Simulation summary

Formula, Case, Method, Remark, Shift of the vacuum level by the adsorbate (relative to the adsorbate-free surface) [eV]
"F/Si(100)-(2×1) (1 ML, one F per dimer atom)", "reacted AlMe2Cl (split into CH3AlClF (with F from the slab, on F) and CH3 (on Si)), surface coverage 0.85 nm⁻²", r2SCAN on r2SCAN+rVV10 geometries, other products may be lower, -0.77